compound & symmetry & case & functional & remark & surface energy [J m⁻²] \\
\hline
Ra3ZnO4 & R-3c & (10-14) surface & DFT (r2SCAN) & - & 0.61 \\
CeV$_2$O$_5$(100) slab & #55 & - & DFT (r2SCAN) & - & 1.31 \\
ErFe6Ge6 & P6/mmm & (10-10) surface & DFT (r2SCAN) & - & 1.34 \\
ordered Sr$_{0.75}$Ca$_{0.25}$O(101) slab & #44 & - & DFT (r2SCAN) & - & 0.69 \\
La3HgO & Imma & (101) surface & DFT (r2SCAN) & - & 0.87 \\
CaAg$_2$O$_4$(101) slab & #88 & - & r2SCAN+rVV10 & may be polar & 1.67 \\
RbDyO$_2$(10$\bar{1}$4) slab & #166 & - & DFT (r2SCAN) & - & 0.59 \\
BaPdGa$_6$(001) slab & #123 & - & DFT (r2SCAN) & - & 0.96 \\
V3PN & Cmcm & (130) surface & DFT (r2SCAN) & - & 1.23 \\
anti-bixbyite calcium nitride(332) slab & - & - & DFT (r2SCAN) & may be polar & 0.89 \\
ordered YMg$_{1.5}$Zn$_{1.5}$(02$\bar{2}$1) slab & #160 & - & DFT (r2SCAN) & - & 1.24 \\
ordered Mg$_{0.25}$Hg$_{0.25}$Zn$_{0.5}$S(110) slab & #82 & - & DFT (r2SCAN) & perhaps lowered by a distortion & 0.83 \\
ScV$_2$Al$_4$(101) slab & #139 & - & DFT (PBEsol) & - & 2.00 \\
Li$_2$BaSi(101) slab & #59 & - & DFT (r2SCAN) & - & 0.49 \\
Hf$_3$N$_4$ (hafnium(IV) nitride) & #62 & (111) surface plane & r2SCAN+rVV10 & - & 2.30 \\
Ba$_8$Zr$_3$Sb$_4$O$_{24}$(102) slab & #139 & - & DFT (r2SCAN) & - & 1.44 \\